Compound  Space group  Case  Method  Remark  Result
C on S's site in free-standing monolayer 1T-HfS2  -  -  r²SCAN+rVV10  the same atoms are lower as another defect; such values missed their lab check  transition level above valence band (+1/0) 0.51 eV; transition level below conduction band (+1/0) 1.11 eV; transition level relative to the vacuum level (+1/0) -6.20 eV; transition level above valence band (0/-2) 0.92 eV; transition level below conduction band (0/-2) 0.71 eV; transition level relative to the vacuum level (0/-2) -5.79 eV
reaction AlH2(N(CH3)2)* → AlH(N(CH3)2)* + H* on Al-terminated γ-TiAl(110)  -  -  optB88-vdW//rev-vdW-DF2  this method puts whole depositions too far uphill  reaction energy (each species adsorbed separately) -0.40 eV
a-InGaO (In:Ga = 3:1)  -  O atom (bonded to 4 In; 2.91 Å from the defect) at interstitial H (charge -1; as a hydroxyl; nearest metals In at 2.6 Å, In at 2.6 Å, In at 2.6 Å, In at 2.8 Å and In at 3.1 Å)  r2SCAN  not checked against measurements; a learned potential made the glass; it may ionize in a larger cell; metals trap two of the electrons, and in HSE06 such forms are almost never as stable as charge +1; includes a lasting rearrangement of the glass; without the cell's charged background, about 0.2 eV higher per unit of positive charge; with the core hole its sign may differ  initial-state O 1s binding-energy shift (relative to its element's mean in the defect-free film) -0.33 eV; initial-state O 1s binding-energy shift (relative to the same atom without the defect) -0.24 eV
phosphosilicate glass with one P to eight Si (modelled as Si32P4O74)  -  one H2 molecule  transition-state theory on r²SCAN on r²SCAN+rVV10 geometries  not checked against measurements; the glass is a bond-switching model; uncertain by an order of magnitude or more; a real film may be far more permeable  log10 of the permeability in mol/(m s Pa) (dilute gas, 25 °C, median over 5 cells) -22.2; log10 of the permeability in mol/(m s Pa) (dilute gas, 200 °C, median over 5 cells) -18.9; log10 of the permeability in mol/(m s Pa) (dilute gas, 400 °C, median over 5 cells) -17.1; log10 of the permeability in mol/(m s Pa) (dilute gas, 900 °C, median over 5 cells) -15.3
the reaction SiHN(CH3)2* → SiN(CH3)2* + H* on Si-terminated TaSi2(10-12)  -  -  rev-vdW-DF2  this method missed its lab check  activation barrier from the adsorbed reactant 0.20 eV
adsorbed SiBr4 on Si-terminated tetragonal WSi2(112)  -  -  r²SCAN+rVV10//rev-vdW-DF2  the same calculation in rev-vdW-DF2 missed its lab check  adsorption energy (negative if bound) -0.54 eV; formation energy (against HBr(g), SiH4(g) and H2(g)) -3.68 eV
Si2N2O (amorphous)  -  one H2 molecule, at the minimum-energy site of one simulation cell, centre 3.18 Å from the closest atom of the guest-free glass, closest contact H···O = 2.82 Å  r²SCAN+rVV10  not checked against measurements; a learned potential made the glass  solution energy (from the free gas, negative if bound) -0.19 eV; zero-point correction to the solution energy 0.06 eV
dissociative ionization of gaseous Ru(CO)3(PH3) to Ru(CO)3⁺ + PH3 + 2e⁻ by electron impact  -  -  ωB97M-V//ωB97X-D3(BJ)  not checked against measurements; far from the other functionals  thermochemical threshold energy at 0 K 8.64 eV
the reaction Al(N(CH3)2)I* → Al(N(CH3)2)* + I* on Al-terminated Al3Ti(110)  -  -  r²SCAN+rVV10//rev-vdW-DF2  the same calculation in rev-vdW-DF2 missed its lab check  activation barrier from the adsorbed reactant 1.13 eV
D8m W5Si3  -  -  rev-vdW-DF2  -  harmonic enthalpy of formation at 298 K -0.137 eV/atom
antimony-doped wurtzite GaN (33.3% of cation sites)  -  single-domain, fully relaxed Ga32Sb16N48 supercell, one special quasi-random structure  HSE06  not checked against measurements  elastic constant C11 212 GPa; elastic constant C12 74 GPa; elastic constant C13 42 GPa; elastic constant C33 116 GPa; elastic constant C44 46 GPa
yttrium-doped wurtzite Al0.75Sc0.25N (8.33% of cation sites)  -  cell and ions relaxed to zero stress, single Al32Sc12Y4N48 SQS cell  HSE06 on r²SCAN+rVV10 geometries  this method missed its lab check  calculated band gap (counting any defect levels) 4.5 eV
Cl* + H2O* → OH* + HCl* on Al-terminated RuAl(100)  -  -  RPBE//rev-vdW-DF2  a lower minimum lies just before the saddle  activation barrier from the separately adsorbed reactants 0.97 eV
NbCl5 adsorbate on the clean (0001) surface of ruthenium  -  0.99 intact molecules per nm²  r²SCAN+rVV10  -  deformation energy of the surface 0.30 eV; deformation energy of the adsorbate 2.68 eV; interaction energy of the deformed adsorbate and surface -7.60 eV; nonlocal dispersion term of the adsorption energy -0.96 eV; zero-point energy change on adsorption 0.01 eV; highest harmonic wavenumber of the adsorbate 353 cm-1
Te-doped GaAs (F-43m, 6.9×10²⁰ cm⁻³, 3.12% of As sites substituted)  -  periodically repeated neutral dopants, lattice constants fixed at the undoped r2SCAN values, no SOC  HSE06 on r²SCAN geometries  this method missed its lab check  calculated change in the band gap (undoped host with as many electrons in jellium) -0.016 eV
decomposition of adsorbed Mo(CO)(NO) to adsorbed Mo(CO) and adsorbed NO on the Mo(110) surface  -  -  RPBE//rev-vdW-DF2  the saddle has no imaginary mode on a rigid slab; an earlier saddle may be higher  activation barrier from the adsorbed reactant 0.70 eV
Si (Fd-3m) doped with 1.85 at.% substitutional As (9.2×10²⁰ cm⁻³)  -  periodically repeated neutral dopants, lattice constants fixed at the undoped r2SCAN values, no SOC  HSE06 on r²SCAN geometries  not checked against measurements  shift of the valence band edge on doping (aligned at the host's cores) -0.057 eV; spectral weight kept by the valence band edge 99 %; share of the valence band edge on As 1.7 %; shift of the conduction band edge on doping (aligned at the host's cores) -0.086 eV; spectral weight kept by the conduction band edge 95 %; share of the conduction band edge on As 4.3 %
gas-phase dissociative electron attachment e⁻ + BCl3(OMe2) → BCl2(OMe2)⁻ (as loosely held pieces) + Cl  -  -  PBE0-D3(BJ)//ωB97X-D3(BJ)  not checked against measurements  thermochemical threshold energy at 0 K 2.75 eV
gaseous MoCl5(SMe)⁻  -  doublet, anion of: pentachloro(methanethiolato)molybdenum  ωB97X-D3(BJ)  -  zero-point energy 1.249 eV
H interstitial near the m-HfO2(001)/a-SiO2 interface  -  1.5 Å from interface 1 in a-SiO2, bonded to 1 O for q = +1 and to 1 Si for q = -1  HSE06  one site in one model  net spin moment (charge state -1) 0.00 μB; length of the H atom's shortest bond, to Si (charge state -1) 1.463 Å; intrinsic atomic orbital (IAO) charge of the H atom (charge state -1) -0.20 e
Si2H6 on OH/H-terminated Si(100)-(2×1), one of each per dimer, with the OH groups all on one side of the dimer row  -  0.85 intact molecules per nm²  r²SCAN+rVV10  at best metastable, as a reacted form is lower in r2SCAN+rVV10  shortest nonbonded distance from adsorbate Si to surface O 2.96 Å; largest change in Si-Si bond length on adsorption 0.007 Å; largest change in Si-H bond length on adsorption 0.007 Å
unpassivated W(110) surface  -  reaction W(CO)6 → W(CO)5* + CO* (dissociative adsorption), surface cell area 1.13 nm²  rev-vdW-DF2//r²SCAN+rVV10  not checked against measurements  reaction energy (from the separated reactants to the product) -5.10 eV
La impurity replacing Hf at the 180° DW on (010) in the polar o-phase (Pca2_1) of HfO2  -  tetragonal mode preserved across the wall, polar layers in registry, charge state -1, defect at (0, 0, 0) in the nonpolar parent cell, one defect per 53 Å² of wall  LDA on r²SCAN+rVV10 geometries  not checked against measurements; uncorrected for its images' field, which can attract the wall  binding energy to the wall (positive if they attract) 0.290 eV; size of its energy difference between the two domains 0.001 eV
underdense amorphous InGaZnO4 of density 5.53 g/cm³  -  Ga atom (bonded to 4 O; 3.90 Å from the defect) at an O vacancy holding one H (charge +1; as H on metal; the missing O was bonded to 1 In and 2 Ga; nearest metals Ga at 1.8 Å, Ga at 1.8 Å, In at 2.2 Å, Zn at 3.4 Å and In at 3.4 Å)  HSE06 on r²SCAN geometries  such values missed their lab check; a learned potential made the glass  quadrupole coupling C_Q of ⁷¹Ga 16.9 MHz
PtAl  #198  free-standing wire, 1.58 nm across and running along [100],, 66 atoms per unit cell, composition Al33Pt33  RPBE on rescaled r²SCAN geometries  not checked against measurements  excess energy over the bulk crystal (0 K) 0.348 eV/atom; excess energy per nominal surface area (0 K) 1.48 J/m²
amorphous In-Ga-Zn oxide (In:Ga:Zn = 3:1:2)  -  In atom (neighbours O at 2.04, 2.05, 2.13, 2.26 and 2.26 Å; nearest metal Zn at 2.77 Å), defect-free, quenched sample 4  r2SCAN  not checked against measurements; a learned potential made the glass  initial-state In 1s binding-energy shift (relative to its element's mean in the defect-free film) -0.27 eV
reaction Ir(CH2CHCH2)3(g) + AlI3(g) + 3/2 H2(g) → IrAl(s) + 3 CH3CHCH2(g) + 3/2 I2(g)  -  -  ωB97M(2) with measured sublimation enthalpies and rev-vdW-DF2's formation energy of the solid  the same calculation in ωB97M-V missed its lab check  reaction enthalpy at 298 K 0.08 eV
a free-standing (010) film of 6 cation layers cut from polar orthorhombic (Pca21) HfO2  -  polar axis c, bare  r²SCAN+rVV10  not checked against measurements  surface energy (mean of both faces) 2.3 J/m²; energy relative to the bulk monoclinic (P21/c) phase 682.7 meV per cation; energy of the crystal that it was cut from relative to the bulk monoclinic (P21/c) phase 44.8 meV per cation; magnitude of the difference between its faces' vacuum levels 0.00 eV
densified vitreous SiO2  -  reaction Si-O + HF → Si-F + H-O of one molecule with one Si-O bond, single typical site: bond length 1.62 Å, Si under attack with 4 O neighbors, departing O with 2 Si neighbors and a bond angle of 139°  r²SCAN+rVV10  this method missed its lab check on reaction energies; the glass is a bond-switching model; the attacked bond doesn't fully break  reaction energy (from the free gas and the empty glass, negative if favourable) 0.56 eV
amorphous TiO2 with 4.1 OH per nm²  -  full inhibitor layer of butylphosphonic acid (bound by BuPO3H2 + OH* → PC4H10O3* + H2O), 1.46 nm² cell, 3.4 molecules per nm²  ωB97M-V//r²SCAN+rVV10  r2SCAN+rVV10 missed its lab check on layers' densities and losses; one patch of a glass that a learned potential made  mean reaction energy per molecule -1.36 eV; reaction energy of putting back the most weakly held molecule -1.17 eV
amorphous Si-O-C network in which 9% of the atoms are C and none are H (model stoichiometry Si42C10O64)  -  one NH3 molecule  rev-vdW-DF2 on r²SCAN+rVV10 geometries  not checked against measurements; the glass is a bond-switching model; for the intact gas, which may also react with the glass; in some cells a lower path may be missing  barrier to permeation (highest point of the easiest path through the glass, relative to the free gas, median over 5 cells) 0.42 eV; barrier to diffusion (highest point of the easiest path through the glass, relative to the lowest site, median over 5 cells) 1.66 eV
FeSi-type RuSi  -  point defect Mo_i  HSE06 + a hydrogenic model with r²SCAN's band mass  an unsure finite-size correction; a lower state may be missing; spin-orbit coupling matters here, and is left out; less sure for a partly filled d or f shell; a level near a band edge may be too shallow; this method missed its lab check  transition level above valence band (+2/+1) 0.71 eV; transition level below conduction band (+2/+1) 0.04 eV; transition level above valence band (+1/0) 0.74 eV; transition level below conduction band (+1/0) 0.01 eV